Simulation summary

| Crystal | Space group | System | Functional | Result |
|---|---|---|---|---|
| Mg2Cd2SeTe3 | #8 | +1.6% strain along [001], no Poisson relaxation | HSE06@PBE | calculated energy gap 1.90 eV |
| CuSnO2 | P4mm | at 2 GPa | PBEsol+D3 | density of states within about 0.2 eV of the Fermi energy 0.442 states/eV per atom; mean magnitude of the group velocity on the Fermi surface 3.428 10⁵ m/s |